Calculated properties

When Zn3Al2Sn3N8 (Pc) is calculated with r²SCAN+rVV10, the modulus of elasticity in shear is 81 GPa and the Young's modulus E is 209 GPa.
When TaRe24Ga4 (I-43m) is calculated with r2SCAN meta-GGA, the modulus of elasticity in shear is 84 GPa and the Young's modulus E is 233 GPa.
We ran r2SCAN meta-GGA on LuScIn4O4 (R-3m) and found that its modulus of elasticity in shear is 22 GPa and its Young's modulus E is 59 GPa.
We ran r2SCAN meta-GGA on ThPt3 (P6_3/mmc) and found that its modulus of elasticity in shear is 58 GPa and its Young's modulus E is 158 GPa.
When NiBi3 (Pnma) is calculated with r2SCAN meta-GGA, the modulus of elasticity in shear is 9 GPa and the Young's modulus E is 24 GPa.
We ran r2SCAN meta-GGA on Nb3O7 (C2/m) and found that its modulus of elasticity in shear is 65 GPa and its Young's modulus E is 173 GPa.
When CsC8 (P6_222) is calculated with r2SCAN meta-GGA, the modulus of elasticity in shear is 70 GPa and the Young's modulus E is 172 GPa.
We ran r2SCAN meta-GGA on Pt5Cd3 (P4/mmm) and found that its modulus of elasticity in shear is 51 GPa and its Young's modulus E is 140 GPa.